Calculated properties

When substitutional beryllium on the indium site in bixbyite In₂O₃ (off-center Be at the In(C2) site, charge state -1, defect density 1e20 cm⁻³, electron-phonon scattering not included) is calculated with HSE06 (partly with r2SCAN force constants) + T-matrix and Boltzmann transport (remark: the same calculation in r2SCAN missed its lab check on dopants that give free carriers; the defect's scattering is probably a little low), the average phonon-defect relaxation rate 1/τ at 0.5 THz, force-constant change only is 0.042 ns⁻¹, the average phonon-defect relaxation rate 1/τ at 1 THz, force-constant change only is 0.73 ns⁻¹, the average phonon-defect relaxation rate 1/τ at 1.5 THz, force-constant change only is 4.7 ns⁻¹, the average phonon-defect relaxation rate 1/τ at 2 THz, force-constant change only is 21 ns⁻¹, the average phonon-defect relaxation rate 1/τ at 3 THz, force-constant change only is 89 ns⁻¹ and the average phonon-defect relaxation rate 1/τ at 4 THz, force-constant change only is 97 ns⁻¹. When Y on C's site in C (Fd-3m) (charge -1, no free-carrier scattering, 1e20 defects/cm³) is calculated with r2SCAN + T-matrix and Boltzmann transport (remark: this method missed its lab check on dopants that give free carriers), the average phonon-defect relaxation rate 1/τ at 4 THz, force-constant change only is 6.8 ns⁻¹, the average phonon-defect relaxation rate 1/τ at 6 THz, force-constant change only is 110 ns⁻¹, the average phonon-defect relaxation rate 1/τ at 8 THz, force-constant change only is 880 ns⁻¹, the average phonon-defect relaxation rate 1/τ at 12 THz, force-constant change only is 120 ns⁻¹, the average phonon-defect relaxation rate 1/τ at 16 THz, force-constant change only is 170 ns⁻¹ and the average phonon-defect relaxation rate 1/τ at 24 THz, force-constant change only is 140 ns⁻¹. We ran PBEsol (partly with r2SCAN force constants) + T-matrix and Boltzmann transport on boron at an interstitial site in AlN (q = +3, defect density 1×10²⁰ cm⁻³, without phonon-carrier scattering) (remark: the same calculation in r2SCAN missed its lab check on dopants that give free carriers; the defect's scattering is probably a little low; from a small supercell, whose images affect the defect strongly) and found that its average phonon-defect relaxation rate 1/τ at 2 THz, force-constant change only is 0.91 ns⁻¹, its average phonon-defect relaxation rate 1/τ at 3 THz, force-constant change only is 6.3 ns⁻¹, its average phonon-defect relaxation rate 1/τ at 4 THz, force-constant change only is 36 ns⁻¹, its average phonon-defect relaxation rate 1/τ at 6 THz, force-constant change only is 170 ns⁻¹, its average phonon-defect relaxation rate 1/τ at 8 THz, force-constant change only is 190 ns⁻¹ and its average phonon-defect relaxation rate 1/τ at 12 THz, force-constant change only is 180 ns⁻¹. We ran PBEsol (partly with r2SCAN force constants) + T-matrix and Boltzmann transport on substitutional tin on the indium site in InP (q = +1, defect density 1×10²⁰ cm⁻³, without phonon-carrier scattering) (remark: the same calculation in r2SCAN missed its lab check on dopants that give free carriers; the defect's scattering is probably a little low) and found that its average phonon-defect relaxation rate 1/τ at 0.5 THz, force-constant change only is 0.0045 ns⁻¹, its average phonon-defect relaxation rate 1/τ at 1 THz, force-constant change only is 0.10 ns⁻¹, its average phonon-defect relaxation rate 1/τ at 1.5 THz, force-constant change only is 2.4 ns⁻¹, its average phonon-defect relaxation rate 1/τ at 2 THz, force-constant change only is 19 ns⁻¹ and its average phonon-defect relaxation rate 1/τ at 3 THz, force-constant change only is 8.7 ns⁻¹. We ran HSE06 (partly with r2SCAN force constants) + T-matrix and Boltzmann transport on substitutional bismuth on the gallium site in GaN (1 × 10²⁰ neutral defects per cubic centimeter) (remark: the same calculation in r2SCAN missed its lab check) and found that its average phonon-defect relaxation rate 1/τ at 1 THz, force-constant change only is 0.44 ns⁻¹, its average phonon-defect relaxation rate 1/τ at 1.5 THz, force-constant change only is 2.9 ns⁻¹, its average phonon-defect relaxation rate 1/τ at 2 THz, force-constant change only is 16 ns⁻¹, its average phonon-defect relaxation rate 1/τ at 3 THz, force-constant change only is 210 ns⁻¹, its average phonon-defect relaxation rate 1/τ at 4 THz, force-constant change only is 80 ns⁻¹ and its average phonon-defect relaxation rate 1/τ at 6 THz, force-constant change only is 39 ns⁻¹. We ran PBEsol (partly with r2SCAN force constants) + T-matrix and Boltzmann transport on substitutional phosphorus on the gallium site in GaAs (1 × 10²⁰ cm⁻³ defects in the +1 charge state, 1 unpaired electron each, excluding scattering by free carriers) (remark: the same calculation in r2SCAN missed its lab check on dopants that give free carriers; the defect's scattering is probably a little low; leaves out scattering by the defect's spin or reorientation; from a small supercell, whose images affect the defect strongly) and found that its average phonon-defect relaxation rate 1/τ at 0.5 THz, force-constant change only is 0.20 ns⁻¹, its average phonon-defect relaxation rate 1/τ at 1 THz, force-constant change only is 5.2 ns⁻¹, its average phonon-defect relaxation rate 1/τ at 1.5 THz, force-constant change only is 69 ns⁻¹, its average phonon-defect relaxation rate 1/τ at 2 THz, force-constant change only is 55 ns⁻¹, its average phonon-defect relaxation rate 1/τ at 3 THz, force-constant change only is 26 ns⁻¹ and its average phonon-defect relaxation rate 1/τ at 4 THz, force-constant change only is 29 ns⁻¹. When N on O's site in β-Ga2O3 (C2/m) (threefold (two tetrahedral Ga neighbors) O site, charge +1, N relaxed off the site, no free-carrier scattering, 1e20 defects/cm³) is calculated with HSE06 (partly with r2SCAN force constants) + T-matrix and Boltzmann transport (remark: the same calculation in r2SCAN missed its lab check on dopants that give free carriers; the defect's scattering is probably a little low), the average phonon-defect relaxation rate 1/τ at 1.5 THz, force-constant change only is 0.88 ns⁻¹, the average phonon-defect relaxation rate 1/τ at 2 THz, force-constant change only is 4.9 ns⁻¹, the average phonon-defect relaxation rate 1/τ at 3 THz, force-constant change only is 16 ns⁻¹, the average phonon-defect relaxation rate 1/τ at 4 THz, force-constant change only is 64 ns⁻¹ and the average phonon-defect relaxation rate 1/τ at 6 THz, force-constant change only is 76 ns⁻¹. We ran PBEsol (partly with r2SCAN force constants) + T-matrix and Boltzmann transport on Ir on Si's site in diamond cubic Si (Fd-3m) (neutral, 1 unpaired electron, 1e20 defects/cm³) (remark: the same calculation in r2SCAN missed its lab check; leaves out scattering by the defect's spin or reorientation; rough, as its electronic state depends on the k-points) and found that its average phonon-defect relaxation rate 1/τ at 1 THz, force-constant change only is 1.2 ns⁻¹, its average phonon-defect relaxation rate 1/τ at 1.5 THz, force-constant change only is 9.6 ns⁻¹, its average phonon-defect relaxation rate 1/τ at 2 THz, force-constant change only is 78 ns⁻¹, its average phonon-defect relaxation rate 1/τ at 3 THz, force-constant change only is 110 ns⁻¹, its average phonon-defect relaxation rate 1/τ at 4 THz, force-constant change only is 89 ns⁻¹ and its average phonon-defect relaxation rate 1/τ at 6 THz, force-constant change only is 84 ns⁻¹. When Sb on P's site in zinc-blende BP (F-43m) (neutral, 1e20 defects/cm³) is calculated with r2SCAN + T-matrix and Boltzmann transport (remark: this method missed its lab check), the average phonon-defect relaxation rate 1/τ at 1.5 THz, force-constant change only is 0.0031 ns⁻¹, the average phonon-defect relaxation rate 1/τ at 2 THz, force-constant change only is 0.0098 ns⁻¹, the average phonon-defect relaxation rate 1/τ at 3 THz, force-constant change only is 0.055 ns⁻¹, the average phonon-defect relaxation rate 1/τ at 4 THz, force-constant change only is 0.23 ns⁻¹, the average phonon-defect relaxation rate 1/τ at 6 THz, force-constant change only is 3.4 ns⁻¹ and the average phonon-defect relaxation rate 1/τ at 8 THz, force-constant change only is 22 ns⁻¹. When substitutional copper on the silicon site in 4H-SiC (4H polytype, 1×10²⁰ cm⁻³ neutral defects on hexagonal Si sites, 3 unpaired electrons each) is calculated with HSE06 (partly with r2SCAN force constants) + T-matrix and Boltzmann transport (remark: the same calculation in r2SCAN missed its lab check; leaves out scattering by the defect's spin or reorientation; from a small supercell, whose images affect the defect strongly), the average phonon-defect relaxation rate 1/τ at 2 THz, force-constant change only is 0.13 ns⁻¹, the average phonon-defect relaxation rate 1/τ at 3 THz, force-constant change only is 0.70 ns⁻¹, the average phonon-defect relaxation rate 1/τ at 4 THz, force-constant change only is 2.4 ns⁻¹, the average phonon-defect relaxation rate 1/τ at 6 THz, force-constant change only is 24 ns⁻¹, the average phonon-defect relaxation rate 1/τ at 8 THz, force-constant change only is 140 ns⁻¹ and the average phonon-defect relaxation rate 1/τ at 12 THz, force-constant change only is 98 ns⁻¹. We ran HSE06 (partly with r2SCAN force constants) + T-matrix and Boltzmann transport on substitutional nitrogen on the oxygen site in baddeleyite-type HfO₂ (three-coordinate oxygen site, charge state -1, defect density 1 × 10^20 cm^-3, without electron-phonon scattering) (remark: the same calculation in r2SCAN missed its lab check on dopants that give free carriers; the defect's scattering is probably a little low; the host's anharmonic force constants fit less well than usual) and found that its average phonon-defect relaxation rate 1/τ at 1.5 THz, force-constant change only is 0.20 ns⁻¹, its average phonon-defect relaxation rate 1/τ at 2 THz, force-constant change only is 0.86 ns⁻¹, its average phonon-defect relaxation rate 1/τ at 3 THz, force-constant change only is 12 ns⁻¹, its average phonon-defect relaxation rate 1/τ at 4 THz, force-constant change only is 15 ns⁻¹, its average phonon-defect relaxation rate 1/τ at 6 THz, force-constant change only is 15 ns⁻¹ and its average phonon-defect relaxation rate 1/τ at 8 THz, force-constant change only is 22 ns⁻¹. When substitutional nickel on the germanium site in zinc-blende GeSi (No. 216) (ordered structure, neutral charge state, defect concentration 1×10²⁰ cm⁻³) is calculated with PBEsol (partly with r2SCAN force constants) + T-matrix and Boltzmann transport (remark: the same calculation in r2SCAN missed its lab check; rough, as its electronic state depends on the k-points; the real, disordered material conducts heat much less well; the force constants are rough), the average phonon-defect relaxation rate 1/τ at 0.5 THz, force-constant change only is 0.68 ns⁻¹, the average phonon-defect relaxation rate 1/τ at 1 THz, force-constant change only is 39 ns⁻¹, the average phonon-defect relaxation rate 1/τ at 1.5 THz, force-constant change only is 280 ns⁻¹, the average phonon-defect relaxation rate 1/τ at 2 THz, force-constant change only is 61 ns⁻¹, the average phonon-defect relaxation rate 1/τ at 3 THz, force-constant change only is 100 ns⁻¹ and the average phonon-defect relaxation rate 1/τ at 4 THz, force-constant change only is 74 ns⁻¹. When Ta on Zn's site in wurtzite ZnO (P63mc) (charge +3, no free-carrier scattering, 1e20 defects/cm³) is calculated with r2SCAN + T-matrix and Boltzmann transport (remark: this method missed its lab check on dopants that give free carriers; the defect's scattering is probably a little low; the longest shear waves are probably too slow), the average phonon-defect relaxation rate 1/τ at 0.5 THz, force-constant change only is 1.7 ns⁻¹ and the average phonon-defect relaxation rate 1/τ at 1 THz, force-constant change only is 23 ns⁻¹. We ran HSE06 (partly with r2SCAN force constants) + T-matrix and Boltzmann transport on substitutional zinc on the silicon site in beta-Si₃N₄ (q = -2, defect density 1×10²⁰ cm⁻³, without phonon-carrier scattering) (remark: the same calculation in r2SCAN missed its lab check on dopants that give free carriers; the defect's scattering is probably a little low; this method makes the pure crystal's conductivity far too high) and found that its average phonon-defect relaxation rate 1/τ at 2 THz, force-constant change only is 0.61 ns⁻¹, its average phonon-defect relaxation rate 1/τ at 3 THz, force-constant change only is 9.1 ns⁻¹, its average phonon-defect relaxation rate 1/τ at 4 THz, force-constant change only is 15 ns⁻¹, its average phonon-defect relaxation rate 1/τ at 6 THz, force-constant change only is 150 ns⁻¹, its average phonon-defect relaxation rate 1/τ at 8 THz, force-constant change only is 180 ns⁻¹ and its average phonon-defect relaxation rate 1/τ at 12 THz, force-constant change only is 130 ns⁻¹. We ran r2SCAN + T-matrix and Boltzmann transport on copper at an interstitial site in zinc-blende BAs (q = +1, defect density 1×10²⁰ cm⁻³, without phonon-carrier scattering) (remark: this method missed its lab check on dopants that give free carriers) and found that its average phonon-defect relaxation rate 1/τ at 1.5 THz, force-constant change only is 0.11 ns⁻¹, its average phonon-defect relaxation rate 1/τ at 2 THz, force-constant change only is 0.39 ns⁻¹, its average phonon-defect relaxation rate 1/τ at 3 THz, force-constant change only is 2.8 ns⁻¹, its average phonon-defect relaxation rate 1/τ at 4 THz, force-constant change only is 17 ns⁻¹, its average phonon-defect relaxation rate 1/τ at 6 THz, force-constant change only is 46 ns⁻¹ and its average phonon-defect relaxation rate 1/τ at 8 THz, force-constant change only is 66 ns⁻¹. When zinc at an interstitial site in Ge (1 × 10²⁰ neutral defects per cubic centimeter) is calculated with r2SCAN + T-matrix and Boltzmann transport (remark: this method missed its lab check; sensitive to a small gap between the defect's levels), the average phonon-defect relaxation rate 1/τ at 0.5 THz, force-constant change only is 0.040 ns⁻¹, the average phonon-defect relaxation rate 1/τ at 1 THz, force-constant change only is 0.66 ns⁻¹, the average phonon-defect relaxation rate 1/τ at 1.5 THz, force-constant change only is 6.7 ns⁻¹, the average phonon-defect relaxation rate 1/τ at 2 THz, force-constant change only is 72 ns⁻¹, the average phonon-defect relaxation rate 1/τ at 3 THz, force-constant change only is 33 ns⁻¹ and the average phonon-defect relaxation rate 1/τ at 4 THz, force-constant change only is 30 ns⁻¹.